{"compound": "added hydrogen atom in amorphous Ti60Ni40", "system": "ensemble average over cells, no zero-point contribution", "method": "PBEsol on rescaled r2SCAN geometries", "remark": "the same calculation in r2SCAN missed its lab check on diffusion barriers; a learned potential made the glass", "solution energy at the most stable site (per atom, from H2 gas) [eV]": -0.89}
{"compound": "an extra N atom in amorphous W2N", "system": "in one cell, at the most stable site, with nearby atoms W 2.09, W 2.09, W 2.09, W 2.14, W 2.19 Å away, without zero-point energy", "method": "RPBE on rescaled r2SCAN geometries", "remark": "not checked against measurements; the glass itself settled at a site, which makes this unsure; a learned potential made the glass", "solution energy at the most stable site (per atom, from N2 gas) [eV]": -0.82}
{"compound": "added oxygen atom in amorphous Ti35Si22N43", "system": "single cell, lowest-energy site, Ti neighbors at 1.94, 1.98, 2.05 and 2.39 Å, no ZPE", "method": "PBEsol on rescaled r2SCAN geometries", "remark": "not checked against measurements; a learned potential made the glass", "solution energy at the most stable site (per atom, from triplet O2 gas) [eV]": -3.78}
{"compound": "added oxygen atom in amorphous Ta75Si25", "system": "in one cell, at the most stable site, with nearby atoms Ta 2.11, Ta 2.11, Ta 2.14, Ta 2.16, Ta 2.16 Å away, without zero-point energy", "method": "DFT (r2SCAN)", "remark": "not checked against measurements; the glass itself settled at a site, which makes this unsure; a learned potential made the glass", "solution energy at the most stable site (per atom, from triplet O2 gas) [eV]": -4.03}
{"compound": "an extra O atom in amorphous Ti35Al15N50", "system": "in one cell, at the most stable site, with nearby atoms Al 1.80, Al 1.89, Al 1.92, Ti 2.23 Å away, without zero-point energy", "method": "DFT (r2SCAN)", "remark": "not checked against measurements; a learned potential made the glass", "solution energy at the most stable site (per atom, from triplet O2 gas) [eV]": -5.60}
{"compound": "an extra O atom in amorphous WN", "system": "in one cell, at the most stable site, with nearby atoms W 2.08, W 2.10, W 2.12, W 2.18 Å away, without zero-point energy", "method": "RPBE on rescaled r2SCAN geometries", "remark": "not checked against measurements; a learned potential made the glass", "solution energy at the most stable site (per atom, from triplet O2 gas) [eV]": -2.19}
{"compound": "added fluorine atom in amorphous W2N", "system": "in one cell, at the most stable site, with nearby atoms W 2.14, W 2.29, N 2.39, W 2.51, W 2.61, W 2.70 Å away, without zero-point energy", "method": "DFT (r2SCAN)", "remark": "not checked against measurements; a cell of the glass isn't fully settled; a most stable site has a host atom moved to another place, and a lower one may have been missed; a learned potential made the glass", "solution energy at the most stable site (per atom, from F2 gas) [eV]": -3.06}
{"compound": "added fluorine atom in amorphous Ta4N5", "system": "in one cell, at the most stable site, with nearby atoms Ta 2.23, Ta 2.26, N 2.44, Ta 2.65, Ta 2.73 Å away, without zero-point energy", "method": "DFT (r2SCAN)", "remark": "not checked against measurements; a learned potential made the glass", "solution energy at the most stable site (per atom, from F2 gas) [eV]": -4.37}
{"compound": "an extra H atom in amorphous MoN", "system": "mean over cells, without zero-point energy", "method": "DFT (r2SCAN)", "remark": "not checked against measurements; a learned potential made the glass", "solution energy at the most stable site (per atom, from H2 gas) [eV]": -0.33}
{"compound": "added carbon atom in amorphous Ti42Si8N50", "system": "single cell, lowest-energy site, Si neighbors at 1.89, 1.91, 1.93 and 1.94 Å, no ZPE", "method": "PBEsol on rescaled r2SCAN geometries", "remark": "not checked against measurements; a site's energy may be too low, if the glass itself settled; a learned potential made the glass", "solution energy at the most stable site (per atom, from diamond) [eV]": -0.27}
{"compound": "added fluorine atom in amorphous Ti42Si8N50", "system": "ensemble average over cells, no zero-point contribution", "method": "PBEsol on rescaled r2SCAN geometries", "remark": "not checked against measurements; a most stable site has a host atom moved to another place, and a lower one may have been missed; a learned potential made the glass", "solution energy at the most stable site (per atom, from F2 gas) [eV]": -4.37}
{"compound": "added oxygen atom in amorphous Ru70Ta30", "system": "ensemble average over cells, no zero-point contribution", "method": "RPBE on rescaled r2SCAN geometries", "remark": "not checked against measurements; a most stable site has a host atom moved to another place, and a lower one may have been missed; a learned potential made the glass", "solution energy at the most stable site (per atom, from triplet O2 gas) [eV]": -2.11}
{"compound": "added oxygen atom in amorphous W2C", "system": "in one cell, at the most stable site, with nearby atoms W 2.07, W 2.08, W 2.12, W 2.14, W 2.19 Å away, without zero-point energy", "method": "PBEsol on rescaled r2SCAN geometries", "remark": "not checked against measurements; a learned potential made the glass", "solution energy at the most stable site (per atom, from triplet O2 gas) [eV]": -2.05}
{"compound": "added hydrogen atom in amorphous Pd78Cu6Si16", "system": "single cell, lowest-energy site, Pd neighbors at 1.81, 1.81, 1.87 and 1.87 Å, no ZPE", "method": "DFT (r2SCAN)", "remark": "this method missed its lab check on diffusion barriers; a learned potential made the glass", "solution energy at the most stable site (per atom, from H2 gas) [eV]": -0.21}
{"compound": "added oxygen atom in amorphous Ru50Ta50", "system": "ensemble average over cells, no zero-point contribution", "method": "DFT (r2SCAN)", "remark": "not checked against measurements; a learned potential made the glass", "solution energy at the most stable site (per atom, from triplet O2 gas) [eV]": -3.44}
{"compound": "an extra H atom in amorphous WSi2", "system": "in one cell, at the most stable site, with nearby atoms W 1.74, Si 2.11, Si 2.39 Å away, without zero-point energy", "method": "PBEsol on rescaled r2SCAN geometries", "remark": "not checked against measurements; a learned potential made the glass", "solution energy at the most stable site (per atom, from H2 gas) [eV]": -0.13}
{"compound": "an extra Cl atom in amorphous Ru50Ta50", "system": "in one cell, at the most stable site, with nearby atoms Ta 2.41, Ta 2.45, Ru 2.48, Ta 2.53, Ta 2.57, Ta 2.66 Å away, without zero-point energy", "method": "PBEsol on rescaled r2SCAN geometries", "remark": "not checked against measurements; a learned potential made the glass", "solution energy at the most stable site (per atom, from Cl2 gas) [eV]": 0.54}
{"compound": "added carbon atom in amorphous Ru50Ta50", "system": "in one cell, at the most stable site, with nearby atoms Ru 2.11, Ta 2.13, Ru 2.15, Ta 2.15, Ta 2.19, Ta 2.26 Å away, without zero-point energy", "method": "DFT (r2SCAN)", "remark": "not checked against measurements; a learned potential made the glass", "solution energy at the most stable site (per atom, from diamond) [eV]": -0.78}
{"compound": "added chlorine atom in amorphous Ta36Si14N50", "system": "ensemble average over cells, no zero-point contribution", "method": "RPBE on rescaled r2SCAN geometries", "remark": "not checked against measurements; a most stable site has a host atom moved to another place, and a lower one may have been missed; the glass itself settled at a site, which makes this unsure; a learned potential made the glass", "solution energy at the most stable site (per atom, from Cl2 gas) [eV]": -0.33}
{"compound": "added hydrogen atom in amorphous Cu50Zr50", "system": "single cell, lowest-energy site, Zr neighbors at 2.04, 2.08, 2.11 and 2.11 Å, no ZPE", "method": "RPBE on rescaled r2SCAN geometries", "remark": "the same calculation in r2SCAN missed its lab check on diffusion barriers; a learned potential made the glass", "solution energy at the most stable site (per atom, from H2 gas) [eV]": -0.77}
{"compound": "added chlorine atom in amorphous WSi2", "system": "in one cell, at the most stable site, with nearby atoms W 2.38, W 2.45, Si 2.92 Å away, without zero-point energy", "method": "PBEsol on rescaled r2SCAN geometries", "remark": "not checked against measurements; a site's energy may be too low, if the glass itself settled; a most stable site has a host atom moved to another place, and a lower one may have been missed; a learned potential made the glass", "solution energy at the most stable site (per atom, from Cl2 gas) [eV]": 0.44}
{"compound": "added hydrogen atom in amorphous Ti42Si8N50", "system": "ensemble average over cells, no zero-point contribution", "method": "DFT (r2SCAN)", "remark": "not checked against measurements; the glass itself settled at a site, which makes this unsure; a learned potential made the glass", "solution energy at the most stable site (per atom, from H2 gas) [eV]": -0.65}
{"compound": "an extra H atom in amorphous Ta50N32O18", "system": "in one cell, at the most stable site, with nearby atoms Ta 2.00, Ta 2.03, Ta 2.03 Å away, without zero-point energy", "method": "PBEsol on rescaled r2SCAN geometries", "remark": "not checked against measurements; a learned potential made the glass", "solution energy at the most stable site (per atom, from H2 gas) [eV]": -0.68}
{"compound": "added nitrogen atom in amorphous Ru50Ta50", "system": "ensemble average over cells, no zero-point contribution", "method": "RPBE on rescaled r2SCAN geometries", "remark": "not checked against measurements; a learned potential made the glass", "solution energy at the most stable site (per atom, from N2 gas) [eV]": -1.42}